Computed values

compound & space group & system & theory & remark & result \\
\hline
dissociation of adsorbed CH3CH(CH3)OH into adsorbed CH3C(CH3)OH and H on Ir(111) with 1.9 preadsorbed Cp ligands per nm² & - & 1.61 nm² of surface per periodic cell & optB88-vdW//rev-vdW-DF2 & the same calculation in rev-vdW-DF2 missed its lab check on clean surfaces' barriers; the layer has a lower arrangement that the search missed; any barrier to entering the layer is left out & transition-state energy relative to the gas-phase reactant 0.09 eV \\
the reaction Rh(acac)2* + O* → Rh(CH3C(O)CHC(CH2)O)(acac)* + OH* on Rh(100) & - & acac: acetylacetonate & harmonic transition-state theory on r²SCAN+rVV10//rev-vdW-DF2 & the same calculation in rev-vdW-DF2 missed its lab check on barriers & log10 of the forward rate coefficient in s⁻¹ per surface site at 200 °C, for unit coverages of the reactants 4.3; log10 of the forward rate coefficient in s⁻¹ per surface site at 300 °C, for unit coverages of the reactants 5.6; log10 of the forward rate coefficient in s⁻¹ per surface site at 400 °C, for unit coverages of the reactants 6.6; 300 °C reverse rate constant per site at unit coverages, log10(k/s⁻¹) 3.0 \\
titanium at the coincidence-lattice interface of iridium (111) with the nitrogen-terminated (0001) face of WC-type TaN & - & solute replacing the most open Ir atom, one per 1.02 nm², 16:13 surface-cell coincidence, 13.9° rotation, strain on TaN 2.7% and 2.7% & r²SCAN & not checked against measurements; an idealized interface, with no sites tried inside the TaN & solute segregation energy, referenced to a substitutional site in bulk Ir (negative values favour segregation) -0.68 eV \\
Ta & Im-3m, #229 & iridium diffusion via vacancies, substituting for Ta, as a complex with a vacant Ta site & r²SCAN & this method missed its lab check on differences between solutes & activation energy of diffusion with equilibrium vacancies 5.02 eV; diffusion activation energy at constant vacancy concentration 1.85 eV \\
Na solute atom at the Σ9 (114) symmetric tilt grain boundary about the [1-10] axis in body-centred cubic Mo & - & substituted for the most compressed Mo atom, one solute atom per 0.84 nm² of grain boundary & r²SCAN & this method missed its lab check & solute segregation energy, referenced to a substitutional site in bulk Mo (negative values favour segregation) 0.16 eV \\
Si3H8 adsorbed on Si-terminated IrSi(011) (axes b < a < c) precovered with 4.4 PF3 per nm² & - & 1.57 nm² cell & RPBE//rev-vdW-DF2 & the same calculation in rev-vdW-DF2 missed its lab check on clean surfaces & surface binding energy of the adsorbate, Eb (negative if bound) 0.20 eV \\
Ge(111) covered by 1 ML F (one per top Ge atom) & - & etch step (*Ge)3GeF + Cl2(g) → (*Ge)2GeClF + *GeCl (Cl2 breaking the Ge-Ge back bond), simulation cell with a 1.25 nm² cross-section parallel to the surface & r²SCAN+rVV10 & not checked against measurements & energy change of reaction from isolated reactants to product, best site found -0.66 eV \\
clean Ru(0001) & - & ordered monolayer of the carboxylic acid C19H38O2 (R-COOH → RCOO* + ½ H2, R = octadecyl), 1-molecule cell, 5.29 molecules/nm² & rev-vdW-DF2 & this kind of calculation missed its lab check; such tilts were far too large & angle between the chain axis and the surface normal 11 deg \\
hydroxylated (-111) face of monoclinic-phase ZrO2 bearing 4.5 bridging OH groups per square nanometer & - & F atom (bonded to Si) of intact adsorbed SiF4, adsorbate coverage of 0.75 per nm² & r²SCAN ΔSCF on r²SCAN+rVV10 geometries & not checked against measurements; a bond of the surface opens & F 1s BE shift (reference: F attached to Si in SiF4 vapor) -4.47 eV; initial-state component of the F 1s binding energy shift with respect to F bound to Si in gaseous SiF4 -3.01 eV; core-hole screening part of the F 1s CLS relative to F bonded to Si in an isolated SiF4 molecule -1.46 eV \\
Co(CO)4 adsorbed on Co/Si-terminated CoSi(100) precovered with 4.3 I per nm² & - & 1.17 nm² cell & optB88-vdW//rev-vdW-DF2 & the same calculation in rev-vdW-DF2 missed its lab check on clean surfaces; it may split as it lands & surface binding energy of the adsorbate, Eb (negative if bound) -2.49 eV \\
Co substituting for Al at the Σ5 (210)[001] symmetric tilt grain boundary in CsCl-type NiAl & - & 1.36 solute atoms per nm² & r²SCAN + Landauer transport & this method missed its lab check on pure metals' clean boundaries; what a magnetic solute adds depends strongly on the functional; the functionals differ on the solute's moment; may not be converged & AR_↑ 1.73 fΩ m²; spin-down resistance-area product 1.82 fΩ m² \\
perovskite SrZrO3 with 2 Y for Zr and 1 O vacancy in 8 formula units & - & lowest arrangement found, stress-free, space group Pm, pseudocubic axes a ≤ b ≤ c & r²SCAN+rVV10 & not checked against measurements; includes local shifts around the defects & average polar displacement of Zr along a 0.000 angstrom; average polar displacement of Zr along b 0.025 angstrom; average polar displacement of Zr along c 0.029 angstrom \\
fluorinated m-HfO2(-111) with 18.3 F/nm² & - & ligand transfer F* + Al(CH3)3 → CH3* + AlF(CH3)2, which hands CH3 to a top Hf atom (originally bonded to 5 F and 3 O), simulation cell with a 1.31 nm² cross-section parallel to the surface & RPBE//r²SCAN+rVV10 & not checked against measurements; the starting site has a lower form; the surface is metastable, as it has a lower form & ΔE of the deepest bound state found vs. the separated reactants -0.11 eV; ΔE_rxn from the most strongly bound state found to the separated products 0.50 eV \\
OsSi & Pm-3m, #221 & free-standing wire, 1.18 nm across and running along [110],, 36 atoms per unit cell, composition Os18Si18 & r²SCAN & this method missed its lab check on elements' work functions; magnetic here, unlike the bulk, perhaps spuriously & work function 4.85 eV \\
a-InGaZnO4 terminated by OH at an areal density of 6.9 nm⁻² & - & band of the symmetric N-C stretch of CH2 bonded to C and N (mixed with the C-C stretch of CH3 bonded to C; rock of CH3 bonded to C; the higher in wavenumber of 2 such; one mode per cell) at the reacting site before the step O-SiH2(NEt2)* + H2O → O-SiH2(OH)* + HNEt2 (earlier: SiH2(NEt2)2 binds at O-H and loses NEt2 as HNEt2), cell covering 1.2 square nanometres & rev-vdW-DF2 & not checked against measurements; one small patch, and a learned potential made the glass & IR band intensity per simulation cell (electric field along the surface normal) 10 km/mol \\
wurtzite AlN & - & iridium-for-aluminum substitution, spin magnetic moments of 1 and 0 μB in charge states -3 and -4, respectively & DD-r²SCAN & an unsure charge correction; such values missed their lab check & emission FWHM at 0 K for hole capture in charge state -4 0.43 eV \\